First-principles data

When Au1 Te3 Tl1 Zr1 (P2$_{1}$/m) is calculated with r²SCAN+rVV10, the (V$_{xx}$ − V$_{yy}$)/V$_{zz}$ at the Tl site is 0.27, the EFG V$_{zz}$ (Au) is 3.98 ×10²¹ V/m², the (V$_{xx}$ − V$_{yy}$)/V$_{zz}$ at the Au site is 0.59, the magnitude of C$_{Q}$(Au) is 52.6 MHz and the highest zero-field quadrupole resonance frequency of the Au nuclei is 27.8 MHz.
We ran r²SCAN + SOC on holes in trigonal Ge$_{2}$Sb$_{2}$Te$_{5}$ (remark: The undoped crystal's own electrons and holes change the coefficient by 10 μV/K or more up to 10¹⁸ per cm³ at 300 K, up to 10¹⁹ at 600 K and up to 10²⁰ at 900 K, and the second set's often at heavier doping and lower temperature too. Those values hang on the gap, and on giving electrons and holes the same relaxation time. r2SCAN usually makes a gap too narrow. HSE06 gives these bands a gap of 0.25 eV) and found that its (S²σ/τ)_max at room temperature subject to abs(S) ≥ 100 μV/K is 23 ×10¹⁰ W/(m K² s).
We ran r²SCAN with HSE06 band edges on interstitial Ba in BaSi4O9 (P321) (in the growth that favours it most) (remark: further charges may be stable) and found that its charge-state +2 formation energy (E$_{F}$ at the VB maximum) is -3.37 eV, its charge-state +1 formation energy (E$_{F}$ at the VB maximum) is 1.46 eV and its charge-state 0 formation energy (E$_{F}$ at the VB maximum) is 7.67 eV.
When O$_{i}$ in Al1 O4 V1 (P-1) is calculated with r²SCAN with HSE06 band edges, the E(3+/2+) - E$_{VBM}$ is 0.33 eV and the E(2+/1+) - E$_{VBM}$ is 0.47 eV.